Relaxed structures from a DFT study of a vacancy of Si next to interstitial O in SiGe (F-43m)

They can include metastable forms and reference structures, such as a clean host or a free molecule. Learned potentials proposed many of the starting structures, and made any amorphous part.

A periodic cell (Ge108OSi107, charge -2), relaxed in HSE06:
216
Lattice="-0.0001 0 -16.6403 16.6402 0 0.0001 0 -16.6402 0" pbc="T T T"
Ge 8.326 -8.322 -16.638
Ge 13.862 -8.309 -16.638
Ge 11.103 -5.516 -16.61
Ge 8.205 -2.86 -16.625
O 12.203 -16.406 -16.408
Si 1.363 -15.271 -15.27
Si 6.94 -15.275 -15.274
Si 12.678 -15.309 -15.309
Si 4.163 -12.493 -15.263
Si 9.728 -12.522 -15.277
Si 15.289 -12.455 -15.256
Si 1.395 -9.706 -15.252
Si 6.944 -9.723 -15.258
Si 12.481 -9.71 -15.256
Si 9.714 -6.93 -15.255
Si 12.578 -4.13 -15.303
Si 9.663 -1.514 -15.315
Si 15.199 -1.466 -15.319
Si 4.145 -1.394 -15.254
Si 4.146 -6.958 -15.245
Si 15.258 -6.929 -15.248
Si 1.386 -4.17 -15.241
Si 6.859 -4.214 -15.226
Ge 11.14 -13.959 -13.958
Ge 0.011 -13.867 -13.866
Ge 5.555 -13.881 -13.881
Ge 2.783 -11.098 -13.871
Ge 8.337 -11.124 -13.885
Ge 13.873 -11.097 -13.872
Ge -0.002 -8.323 -13.866
Ge 5.557 -8.332 -13.867
Ge 11.095 -8.323 -13.865
Ge 2.773 -5.554 -13.857
Ge 8.32 -5.553 -13.863
Ge 13.856 -5.554 -13.864
Ge 5.521 -2.781 -13.852
Ge 11.131 -2.809 -13.909
Ge 16.624 -2.767 -13.889
Ge 2.758 -0.003 -13.871
Ge 8.351 -0.03 -13.922
Ge 13.958 -0.028 -13.836
Si 4.163 -15.264 -12.492
Si 9.728 -15.277 -12.522
Si 15.288 -15.257 -12.455
Si 1.397 -12.482 -12.481
Si 6.939 -12.492 -12.492
Si 12.484 -12.524 -12.523
Si 4.165 -9.711 -12.48
Si 9.713 -9.724 -12.49
Si 15.251 -9.707 -12.474
Si 1.379 -6.935 -12.471
Si 6.94 -6.942 -12.474
Si 12.487 -6.941 -12.473
Si 4.148 -4.168 -12.458
Si 9.724 -4.156 -12.494
Si 15.254 -4.164 -12.489
Si 1.377 -1.4 -12.484
Si 6.954 -1.398 -12.505
Si 12.485 -1.384 -12.506
Ge 2.783 -13.872 -11.098
Ge 8.337 -13.885 -11.123
Ge 13.873 -13.872 -11.096
Ge 0.004 -11.095 -11.094
Ge 5.555 -11.1 -11.099
Ge 11.109 -11.111 -11.111
Ge 2.774 -8.321 -11.092
Ge 8.331 -8.332 -11.093
Ge 13.866 -8.319 -11.081
Ge 5.555 -5.551 -11.084
Ge 11.097 -5.549 -11.094
Ge 16.63 -5.541 -11.085
Ge 2.76 -2.775 -11.081
Ge 8.333 -2.778 -11.1
Ge 13.86 -2.776 -11.105
Ge 0.018 -0.007 -11.076
Ge 5.562 -0.009 -11.114
Ge 11.102 -0.009 -11.105
Si 1.395 -15.252 -9.705
Si 6.945 -15.258 -9.723
Si 12.481 -15.257 -9.709
Si 4.165 -12.48 -9.71
Si 9.713 -12.49 -9.724
Si 15.251 -12.474 -9.707
Si 1.385 -9.703 -9.703
Si 6.936 -9.709 -9.708
Si 12.479 -9.698 -9.698
Si 4.158 -6.932 -9.701
Si 9.712 -6.933 -9.702
Si 15.244 -6.924 -9.689
Si 1.368 -4.156 -9.688
Si 6.946 -4.159 -9.701
Si 12.478 -4.155 -9.702
Si 4.169 -1.389 -9.717
Si 9.713 -1.387 -9.709
Si 15.241 -1.386 -9.705
Ge 8.326 -16.638 -8.322
Ge -0.002 -13.867 -8.323
Ge 5.557 -13.868 -8.332
Ge 11.095 -13.865 -8.323
Ge 2.774 -11.092 -8.321
Ge 8.331 -11.093 -8.331
Ge 13.866 -11.081 -8.319
Ge 5.549 -8.319 -8.318
Ge 11.103 -8.287 -8.287
Ge 16.638 -8.313 -8.312
Ge 2.767 -5.543 -8.313
Ge 8.335 -5.545 -8.307
Ge 13.861 -5.527 -8.295
Ge 5.55 -2.774 -8.321
Ge 11.1 -2.764 -8.308
Ge 16.617 -2.767 -8.299
Ge 2.775 -0.004 -8.333
Ge 13.862 0.001 -8.308
Si 4.146 -15.245 -6.957
Si 9.714 -15.255 -6.929
Si 15.258 -15.248 -6.928
Si 1.379 -12.471 -6.934
Si 6.941 -12.475 -6.941
Si 12.487 -12.474 -6.941
Si 4.158 -9.701 -6.931
Si 9.712 -9.703 -6.932
Si 15.244 -9.69 -6.923
Si 1.376 -6.922 -6.921
Si 6.936 -6.93 -6.93
Si 12.469 -6.865 -6.865
Si 4.156 -4.155 -6.929
Si 9.716 -4.146 -6.912
Si 15.222 -4.134 -6.889
Si 1.381 -1.375 -6.935
Si 6.931 -1.381 -6.935
Si 12.472 -1.376 -6.905
Ge 2.773 -13.858 -5.554
Ge 8.32 -13.863 -5.552
Ge 13.856 -13.865 -5.553
Ge 5.555 -11.084 -5.551
Ge 5.508 -0.002 -5.578
Ge 11.103 -16.611 -5.516
Ge 11.097 -11.094 -5.548
Ge 16.63 -11.085 -5.541
Ge 2.767 -8.314 -5.542
Ge 8.335 -8.307 -5.544
Ge 13.861 -8.296 -5.527
Ge 5.545 -5.545 -5.544
Ge 16.626 -5.532 -5.532
Ge 2.753 -2.776 -5.547
Ge 8.32 -2.764 -5.54
Ge 13.873 -2.711 -5.476
Ge 16.638 -0.001 -5.535
Ge 11.112 -5.424 -5.423
Si 1.386 -15.242 -4.169
Si 6.858 -15.226 -4.214
Si 4.148 -12.458 -4.168
Si 9.724 -12.494 -4.155
Si 15.254 -12.49 -4.164
Si 1.369 -9.689 -4.155
Si 6.946 -9.702 -4.159
Si 12.478 -9.703 -4.154
Si 4.156 -6.929 -4.154
Si 6.932 -4.158 -4.157
Si 4.139 -1.386 -4.167
Si 12.578 -15.303 -4.13
Si 9.716 -6.912 -4.146
Si 15.222 -6.89 -4.133
Si 1.36 -4.141 -4.14
Si 9.681 -1.358 -4.147
Si 15.219 -1.286 -4.09
Si 12.47 -3.957 -3.957
Ge 8.205 -16.625 -2.86
Ge 5.521 -13.852 -2.78
Ge 11.131 -13.909 -2.809
Ge 16.624 -13.889 -2.767
Ge 2.76 -11.082 -2.775
Ge 8.333 -11.101 -2.778
Ge 13.86 -11.106 -2.775
Ge 5.55 -8.321 -2.773
Ge 11.1 -8.309 -2.763
Ge 16.617 -8.3 -2.767
Ge 2.754 -5.548 -2.775
Ge 8.32 -5.541 -2.764
Ge 5.521 -2.783 -2.782
Ge 16.593 -2.762 -2.762
Ge 2.754 -0.003 -2.774
Ge 13.873 -5.477 -2.711
Ge 13.66 -0.193 -2.594
Ge 11.032 -2.478 -2.478
Si 9.662 -15.315 -1.514
Si 15.199 -15.319 -1.466
Si 4.145 -15.254 -1.393
Si 1.378 -12.485 -1.399
Si 6.954 -12.505 -1.397
Si 12.485 -12.507 -1.384
Si 4.169 -9.718 -1.388
Si 9.713 -9.709 -1.386
Si 15.241 -9.706 -1.386
Si 1.381 -6.936 -1.374
Si 6.931 -6.935 -1.381
Si 12.473 -6.906 -1.375
Si 4.139 -4.167 -1.385
Si 9.681 -4.148 -1.358
Si 1.359 -1.384 -1.384
Si 6.903 -1.399 -1.399
Si 15.219 -4.09 -1.285
Ge 10.823 -0.586 -0.586
Ge 13.659 -2.595 -0.193
Ge 2.758 -13.872 -0.002
Ge 8.351 -13.922 -0.03
Ge 13.958 -13.836 -0.027
Ge 0.018 -11.076 -0.006
Ge 5.562 -11.114 -0.008
Ge 11.102 -11.106 -0.008
Ge 2.775 -8.333 -0.003
Ge 5.508 -5.578 -0.001
Ge 16.638 -5.536 -0.001
Ge 2.754 -2.774 -0.002
Ge 5.529 -0.008 -0.008
Ge 16.59 -0.007 -0.006

A periodic cell (Ge108OSi107), relaxed in HSE06:
216
Lattice="-0.0001 0 -16.6403 16.6402 0 0.0001 0 -16.6402 0" pbc="T T T"
Ge 5.545 -16.632 -16.632
Ge 2.785 -13.862 -16.63
Ge 8.306 -13.863 -16.633
Ge 0.03 -11.095 -16.624
Ge 5.545 -11.096 -16.632
Ge 2.785 -8.332 -16.623
Ge 5.542 -5.571 -16.616
Ge 2.781 -2.761 -16.616
Ge 0.013 0.001 -16.631
Si 12.497 -15.26 -15.278
Si 9.717 -12.482 -15.265
Si 15.262 -12.475 -15.254
Si 12.478 -9.701 -15.274
Si 9.702 -6.927 -15.26
Si 15.265 -6.933 -15.254
Si 6.926 -4.152 -15.256
Si 12.483 -4.16 -15.253
Si 9.7 -1.389 -15.259
Si 15.266 -1.392 -15.253
Si 1.393 -15.24 -15.237
Si 6.922 -15.247 -15.233
Si 4.168 -12.48 -15.229
Si 1.417 -9.717 -15.219
Si 6.935 -9.713 -15.243
Si 4.176 -6.992 -15.195
Si 1.402 -4.169 -15.245
Si 4.156 -1.341 -15.21
Ge 11.132 -13.864 -13.904
Ge 16.634 -13.871 -13.854
Ge 8.349 -11.079 -13.877
Ge 13.862 -11.085 -13.888
Ge 0.009 -8.322 -13.865
Ge 11.105 -8.305 -13.882
Ge 2.785 -5.565 -13.855
Ge 8.308 -5.546 -13.872
Ge 13.881 -5.54 -13.869
Ge 0.021 -2.769 -13.862
Ge 5.543 -2.761 -13.86
Ge 11.087 -2.777 -13.871
Ge 8.322 0.001 -13.867
Ge 13.867 -0.009 -13.877
Ge 2.784 -16.553 -13.786
Ge 5.555 -13.847 -13.823
Ge 2.786 -11.121 -13.809
Ge 5.546 -8.425 -13.762
Si 9.79 -15.283 -12.536
Si 15.242 -15.258 -12.484
Si 7.012 -12.491 -12.479
Si 12.494 -12.477 -12.496
Si 9.732 -9.695 -12.492
Si 15.224 -9.687 -12.5
Si 1.417 -6.969 -12.47
Si 6.935 -6.944 -12.474
Si 12.478 -6.913 -12.486
Si 4.163 -4.161 -12.476
Si 15.282 -4.169 -12.477
Si 9.689 -4.15 -12.482
Si 1.397 -1.366 -12.467
Si 6.912 -1.358 -12.47
Si 12.496 -1.408 -12.487
Si 1.358 -12.476 -12.44
Si 4.13 -15.089 -12.331
Si 4.204 -9.893 -12.294
Ge 8.456 -13.881 -11.177
Ge 5.528 -16.586 -11.079
Ge 16.633 -16.627 -11.096
Ge 13.863 -13.868 -11.098
Ge 11.123 -11.079 -11.108
Ge 16.584 -11.072 -11.115
Ge 2.786 -8.378 -11.066
Ge 8.349 -8.31 -11.108
Ge 13.862 -8.299 -11.102
Ge 0.03 -5.564 -11.092
Ge 5.545 -5.555 -11.091
Ge 11.088 -5.529 -11.099
Ge 2.786 -2.762 -11.091
Ge 8.301 -2.758 -11.093
Ge 13.887 -2.783 -11.097
Ge 11.12 -0.02 -11.101
Ge 2.727 -13.642 -10.846
Ge 5.675 -11.358 -10.829
Si 7.022 -15.197 -9.812
Si 12.488 -15.261 -9.71
Si 1.355 -15.236 -9.677
Si 9.755 -12.468 -9.719
Si 15.242 -12.483 -9.704
Si 1.358 -9.747 -9.712
Si 7.012 -9.709 -9.696
Si 12.494 -9.692 -9.71
Si 4.168 -6.958 -9.707
Si 9.717 -6.922 -9.705
Si 15.262 -6.934 -9.712
Si 1.402 -4.161 -9.707
Si 6.924 -4.158 -9.707
Si 12.481 -4.152 -9.708
Si 4.154 -1.364 -9.694
Si 9.695 -1.371 -9.715
Si 15.258 -1.387 -9.702
Ge 5.856 -13.297 -8.89
Ge 2.727 -11.342 -8.546
Ge 8.318 -16.597 -8.33
Ge 11.116 -13.864 -8.323
Ge 16.579 -13.897 -8.29
Ge 13.863 -11.09 -8.32
Ge 8.456 -11.01 -8.306
Ge 5.555 -8.365 -8.34
Ge 11.132 -8.283 -8.323
Ge 16.634 -8.333 -8.316
Ge 2.785 -5.558 -8.325
Ge 8.306 -5.554 -8.324
Ge 13.875 -5.541 -8.324
Ge 5.542 -2.763 -8.322
Ge 11.076 -2.772 -8.325
Ge 16.629 -2.795 -8.323
Ge 2.695 -0.048 -8.315
Ge 13.854 -0.019 -8.316
O 4.407 -14.067 -8.12
Si 4.13 -9.856 -7.098
Si 3.981 -15.184 -7.003
Si 1.355 -12.51 -6.951
Si 7.022 -12.375 -6.99
Si 6.92 -1.349 -6.953
Si 15.214 -15.279 -6.908
Si 9.725 -15.246 -6.941
Si 12.488 -12.477 -6.926
Si 9.79 -9.651 -6.904
Si 15.242 -9.703 -6.929
Si 6.922 -6.954 -6.94
Si 1.393 -6.95 -6.947
Si 12.497 -6.909 -6.927
Si 4.161 -4.16 -6.936
Si 9.687 -4.157 -6.938
Si 15.255 -4.171 -6.931
Si 1.348 -1.423 -6.918
Si 12.468 -1.4 -6.932
Ge 5.512 -16.542 -5.646
Ge 8.318 -13.857 -5.59
Ge 5.529 -11.108 -5.601
Ge 16.633 -11.091 -5.56
Ge 2.784 -8.402 -5.634
Ge 5.545 -5.556 -5.555
Ge 8.302 -2.752 -5.561
Ge 2.695 -13.872 -5.499
Ge 13.854 -13.871 -5.528
Ge 11.12 -11.086 -5.527
Ge 8.322 -8.32 -5.548
Ge 13.867 -8.31 -5.537
Ge 0.013 -5.556 -5.547
Ge 11.083 -5.539 -5.549
Ge 2.773 -2.776 -5.544
Ge 13.864 -2.783 -5.546
Ge 11.093 -0.003 -5.544
Ge 16.621 -0.014 -5.533
Si 6.92 -15.234 -4.198
Si 4.154 -12.493 -4.183
Si 9.695 -12.472 -4.176
Si 15.258 -12.485 -4.16
Si 1.397 -9.72 -4.181
Si 6.912 -9.717 -4.189
Si 4.156 -6.978 -4.206
Si 9.7 -6.928 -4.158
Si 15.266 -6.935 -4.154
Si 1.394 -4.167 -4.154
Si 6.924 -4.152 -4.17
Si 12.475 -4.162 -4.159
Si 9.697 -1.384 -4.163
Si 4.162 -1.338 -4.209
Si 1.348 -15.27 -4.124
Si 12.468 -15.255 -4.147
Si 12.496 -9.7 -4.139
Si 15.243 -1.398 -4.149
Ge 8.302 -16.626 -2.795
Ge 5.542 -13.865 -2.784
Ge 11.076 -13.862 -2.775
Ge 16.629 -13.864 -2.752
Ge 2.786 -11.097 -2.785
Ge 8.301 -11.094 -2.789
Ge 13.887 -11.09 -2.763
Ge 0.021 -8.325 -2.778
Ge 5.543 -8.327 -2.786
Ge 11.087 -8.316 -2.77
Ge 2.781 -5.572 -2.786
Ge 8.313 -5.536 -2.777
Ge 13.869 -5.548 -2.774
Ge 0.003 -2.78 -2.767
Ge 5.534 -2.753 -2.794
Ge 11.089 -2.77 -2.777
Ge 2.773 -0.003 -2.77
Ge 13.864 -0.001 -2.764
Si 4.161 -15.251 -1.387
Si 15.255 -15.257 -1.375
Si 9.687 -15.25 -1.39
Si 1.402 -12.481 -1.385
Si 6.924 -12.48 -1.389
Si 12.481 -12.479 -1.395
Si 4.163 -9.711 -1.386
Si 9.689 -9.706 -1.397
Si 15.282 -9.71 -1.378
Si 1.402 -6.942 -1.378
Si 6.926 -6.931 -1.395
Si 12.483 -6.934 -1.387
Si 4.163 -4.164 -1.383
Si 9.705 -4.158 -1.389
Si 15.255 -4.164 -1.383
Si 1.394 -1.393 -1.38
Si 6.924 -1.377 -1.395
Si 12.475 -1.388 -1.384
Ge 11.083 -16.638 -0.008
Ge 13.875 -13.864 -0.006
Ge 11.088 -11.088 -0.018
Ge 8.308 -8.316 -0.001
Ge 13.881 -8.318 -0.007
Ge 0.01 -5.547 0
Ge 11.096 -5.544 -0.003
Ge 8.313 -2.77 -0.011
Ge 13.869 -2.772 0.001

A periodic cell (Ge108OSi107, charge -1, net moment 1 μB), relaxed in HSE06:
216
Lattice="-0.0001 0 -16.6403 16.6402 0 0.0001 0 -16.6402 0" pbc="T T T"
Ge 5.545 -16.638 -16.638
Ge 2.781 -13.866 -16.63
Ge 0.026 -11.098 -16.622
Ge 5.542 -11.1 -16.631
Ge 2.782 -8.336 -16.619
Ge 8.306 -8.319 -16.634
Ge 0.005 -5.551 -16.637
Ge 5.539 -5.576 -16.612
Ge 2.777 -2.775 -16.628
Ge 0.007 -0.001 -16.638
Si 12.495 -15.261 -15.278
Si 9.712 -12.484 -15.26
Si 15.259 -12.485 -15.257
Si 12.481 -9.707 -15.261
Si 9.703 -6.932 -15.255
Si 6.927 -4.159 -15.255
Si 12.483 -4.163 -15.253
Si 9.7 -1.391 -15.261
Si 15.263 -1.395 -15.254
Si 1.387 -15.251 -15.244
Si 6.925 -15.25 -15.243
Si 4.167 -12.486 -15.228
Si 1.417 -9.725 -15.214
Si 6.929 -9.717 -15.238
Si 4.173 -6.997 -15.191
Si 15.264 -6.94 -15.247
Si 1.398 -4.174 -15.245
Si 4.154 -1.369 -15.237
Ge 11.132 -13.865 -13.901
Ge 16.636 -13.869 -13.858
Ge 8.334 -11.091 -13.869
Ge 13.875 -11.089 -13.877
Ge 0.011 -8.329 -13.858
Ge 11.1 -8.314 -13.873
Ge 2.782 -5.568 -13.851
Ge 8.306 -5.554 -13.868
Ge 13.877 -5.547 -13.866
Ge 0.015 -2.776 -13.862
Ge 5.543 -2.768 -13.865
Ge 11.086 -2.78 -13.872
Ge 8.321 -0.002 -13.871
Ge 13.866 -0.01 -13.876
Ge 2.785 -16.601 -13.833
Ge 5.548 -13.872 -13.833
Ge 2.777 -11.139 -13.804
Ge 5.536 -8.434 -13.753
Si 9.786 -15.283 -12.535
Si 15.247 -15.263 -12.488
Si 6.986 -12.501 -12.473
Si 12.497 -12.48 -12.491
Si 9.72 -9.703 -12.485
Si 15.254 -9.708 -12.479
Si 1.417 -6.973 -12.462
Si 6.929 -6.95 -12.47
Si 12.481 -6.926 -12.48
Si 4.162 -4.163 -12.476
Si 9.692 -4.159 -12.481
Si 15.276 -4.174 -12.477
Si 1.391 -1.373 -12.477
Si 6.915 -1.367 -12.474
Si 12.493 -1.409 -12.488
Si 4.102 -15.156 -12.4
Si 1.386 -12.53 -12.43
Si 4.187 -9.902 -12.285
Ge 8.446 -13.882 -11.178
Ge 0.001 -16.626 -11.092
Ge 5.521 -16.595 -11.104
Ge 13.875 -13.867 -11.096
Ge 11.121 -11.082 -11.105
Ge 16.638 -11.09 -11.097
Ge 8.334 -8.319 -11.096
Ge 13.875 -8.31 -11.099
Ge 0.026 -5.566 -11.09
Ge 5.542 -5.557 -11.087
Ge 11.089 -5.539 -11.096
Ge 2.782 -2.762 -11.094
Ge 8.305 -2.763 -11.096
Ge 13.882 -2.786 -11.096
Ge 11.12 -0.018 -11.101
Ge 2.777 -8.384 -11.049
Ge 2.846 -13.679 -10.9
Ge 5.644 -11.373 -10.814
Si 7 -15.195 -9.823
Si 12.492 -15.257 -9.712
Si 1.394 -15.218 -9.733
Si 9.746 -12.468 -9.719
Si 15.261 -12.483 -9.704
Si 1.386 -9.757 -9.658
Si 6.986 -9.714 -9.686
Si 12.498 -9.696 -9.708
Si 4.167 -6.959 -9.701
Si 9.712 -6.928 -9.703
Si 15.259 -6.931 -9.703
Si 1.4 -4.161 -9.706
Si 6.926 -4.158 -9.707
Si 12.474 -4.151 -9.709
Si 4.155 -1.363 -9.7
Si 9.69 -1.366 -9.717
Si 15.258 -1.387 -9.712
Ge 5.836 -13.288 -8.899
Ge 2.846 -11.287 -8.508
Ge 8.303 -16.591 -8.34
Ge 11.114 -13.862 -8.326
Ge 16.637 -13.878 -8.31
Ge 13.875 -11.091 -8.321
Ge 8.446 -11.009 -8.305
Ge 5.549 -8.354 -8.315
Ge 11.132 -8.286 -8.322
Ge 16.636 -8.329 -8.318
Ge 2.781 -5.557 -8.321
Ge 8.311 -5.549 -8.321
Ge 13.868 -5.536 -8.323
Ge 5.54 -2.762 -8.326
Ge 11.077 -2.762 -8.327
Ge 16.625 -2.793 -8.325
Ge 2.689 -0.04 -8.332
Ge 13.869 -0.007 -8.32
O 4.42 -14.082 -8.105
Si 3.971 -15.19 -6.998
Si 1.394 -12.455 -6.97
Si 7 -12.364 -6.993
Si 4.102 -9.787 -7.031
Si 6.915 -1.347 -6.955
Si 15.247 -15.256 -6.931
Si 9.712 -15.239 -6.948
Si 12.492 -12.475 -6.93
Si 9.786 -9.652 -6.905
Si 15.247 -9.7 -6.924
Si 1.387 -6.943 -6.937
Si 6.925 -6.944 -6.937
Si 12.495 -6.909 -6.926
Si 4.16 -4.159 -6.936
Si 15.25 -4.166 -6.931
Si 9.691 -4.15 -6.938
Si 1.35 -1.418 -6.927
Si 12.473 -1.387 -6.938
Ge 11.088 -16.634 -5.553
Ge 5.505 -16.544 -5.643
Ge 8.303 -13.847 -5.596
Ge 0.001 -11.095 -5.561
Ge 5.521 -11.083 -5.592
Ge 2.785 -8.354 -5.586
Ge 8.302 -2.747 -5.563
Ge 2.689 -13.856 -5.507
Ge 13.869 -13.868 -5.54
Ge 11.12 -11.087 -5.529
Ge 8.321 -8.317 -5.545
Ge 13.866 -8.311 -5.537
Ge 0.007 -5.55 -5.547
Ge 5.545 -5.549 -5.549
Ge 11.082 -5.537 -5.548
Ge 2.77 -2.774 -5.548
Ge 13.86 -2.776 -5.549
Ge 16.625 -0.007 -5.54
Si 6.915 -15.232 -4.2
Si 12.473 -15.25 -4.161
Si 4.155 -12.488 -4.184
Si 9.69 -12.47 -4.181
Si 15.258 -12.476 -4.16
Si 1.391 -9.711 -4.174
Si 6.915 -9.714 -4.18
Si 4.154 -6.95 -4.178
Si 9.7 -6.926 -4.156
Si 15.263 -6.933 -4.152
Si 1.391 -4.163 -4.154
Si 12.475 -4.159 -4.159
Si 6.926 -4.147 -4.17
Si 9.698 -1.379 -4.168
Si 15.243 -1.392 -4.155
Si 4.158 -1.341 -4.206
Si 1.35 -15.26 -4.129
Si 12.493 -9.7 -4.138
Ge 8.302 -16.624 -2.8
Ge 5.54 -13.862 -2.785
Ge 11.077 -13.861 -2.786
Ge 16.625 -13.862 -2.754
Ge 2.782 -11.094 -2.785
Ge 8.305 -11.092 -2.784
Ge 13.882 -11.091 -2.761
Ge 0.015 -8.325 -2.771
Ge 5.543 -8.322 -2.779
Ge 11.086 -8.316 -2.767
Ge 2.777 -5.559 -2.773
Ge 8.311 -5.536 -2.775
Ge 13.867 -5.547 -2.773
Ge -0.001 -2.776 -2.771
Ge 5.532 -2.754 -2.793
Ge 11.087 -2.769 -2.778
Ge 2.77 0.001 -2.773
Ge 13.86 0.002 -2.771
Si 4.16 -15.251 -1.388
Si 15.25 -15.256 -1.381
Si 9.691 -15.25 -1.397
Si 1.4 -12.481 -1.386
Si 6.926 -12.481 -1.389
Si 12.474 -12.479 -1.396
Si 4.162 -9.711 -1.384
Si 9.692 -9.707 -1.388
Si 15.276 -9.711 -1.373
Si 1.398 -6.943 -1.373
Si 6.927 -6.933 -1.388
Si 12.483 -6.935 -1.384
Si 4.162 -4.166 -1.381
Si 9.705 -4.158 -1.389
Si 15.255 -4.164 -1.383
Si 1.391 -1.393 -1.384
Si 6.926 -1.377 -1.4
Si 12.475 -1.388 -1.388
Ge 8.311 -13.867 0.002
Ge 13.868 -13.864 -0.011
Ge 11.089 -11.091 -0.008
Ge 13.877 -8.322 0
Ge 11.093 -5.546 -0.001
Ge 8.311 -2.772 -0.011
Ge 13.867 -2.774 0
Ge 11.082 0.001 -0.01
